{"compound": "BiInSc6", "space_group": "P4/mmm, No. 123", "method": "DFT (r2SCAN)", "Drude plasma frequency [eV]": 2.53, "rms band velocity at the Fermi level [×10⁵ m/s]": 2.95, "ρλ [×10⁻¹⁶ Ω m²]": 25.3, "plasma frequency along the direction where it is lowest [eV]": 2.32, "largest principal plasma frequency [eV]": 2.62, "ρ × λ (best axis) [×10⁻¹⁶ Ω m²]": 23.0}
{"compound": "ordered BaMg0.5Zn0.5", "space_group": "P4/mmm, No. 123", "method": "DFT (r2SCAN)", "Drude plasma frequency [eV]": 3.80, "rms band velocity at the Fermi level [×10⁵ m/s]": 5.45, "ρλ [×10⁻¹⁶ Ω m²]": 19.1, "plasma frequency along the direction where it is lowest [eV]": 3.12, "largest principal plasma frequency [eV]": 4.10, "ρ × λ (best axis) [×10⁻¹⁶ Ω m²]": 16.7}
{"compound": "Al2GaNi2", "space_group": "P-3m1, No. 164", "method": "DFT (r2SCAN)", "Drude plasma frequency [eV]": 5.42, "rms band velocity at the Fermi level [×10⁵ m/s]": 7.80, "ρλ [×10⁻¹⁶ Ω m²]": 13.9, "plasma frequency along the direction where it is lowest [eV]": 4.20, "largest principal plasma frequency [eV]": 5.94, "ρ × λ (best axis) [×10⁻¹⁶ Ω m²]": 11.6}
{"compound": "CrHf2Zn", "space_group": "P4/mmm, No. 123", "method": "DFT (r2SCAN)", "Drude plasma frequency [eV]": 3.72, "rms band velocity at the Fermi level [×10⁵ m/s]": 3.56, "ρλ [×10⁻¹⁶ Ω m²]": 14.0, "plasma frequency along the direction where it is lowest [eV]": 2.91, "largest principal plasma frequency [eV]": 4.07, "ρ × λ (best axis) [×10⁻¹⁶ Ω m²]": 11.6}
{"compound": "AgCaSn3", "space_group": "Cm, No. 8", "method": "DFT (r2SCAN)", "Drude plasma frequency [eV]": 5.04, "rms band velocity at the Fermi level [×10⁵ m/s]": 10.2, "ρλ [×10⁻¹⁶ Ω m²]": 20.7, "plasma frequency along the direction where it is lowest [eV]": 2.07, "largest principal plasma frequency [eV]": 7.32, "ρ × λ (best axis) [×10⁻¹⁶ Ω m²]": 10.6}
{"compound": "Al2BRu2Y", "space_group": "P4/mmm, No. 123", "method": "DFT (r2SCAN)", "Drude plasma frequency [eV]": 3.86, "rms band velocity at the Fermi level [×10⁵ m/s]": 4.69, "ρλ [×10⁻¹⁶ Ω m²]": 16.5, "plasma frequency along the direction where it is lowest [eV]": 3.66, "largest principal plasma frequency [eV]": 4.22, "ρ × λ (best axis) [×10⁻¹⁶ Ω m²]": 15.2}
{"compound": "Co8PtZr3", "space_group": "R3m, No. 160", "method": "DFT (r2SCAN)", "Drude plasma frequency [eV]": 2.25, "rms band velocity at the Fermi level [×10⁵ m/s]": 1.95, "ρλ [×10⁻¹⁶ Ω m²]": 23.6, "plasma frequency along the direction where it is lowest [eV]": 1.87, "largest principal plasma frequency [eV]": 2.42, "ρ × λ (best axis) [×10⁻¹⁶ Ω m²]": 22.5}
{"compound": "Ge5Ir3Nd2", "space_group": "Ibam, No. 72", "method": "DFT (r2SCAN)", "Drude plasma frequency [eV]": 2.47, "rms band velocity at the Fermi level [×10⁵ m/s]": 3.66, "ρλ [×10⁻¹⁶ Ω m²]": 32.6, "plasma frequency along the direction where it is lowest [eV]": 2.34, "largest principal plasma frequency [eV]": 2.61, "ρ × λ (best axis) [×10⁻¹⁶ Ω m²]": 30.4}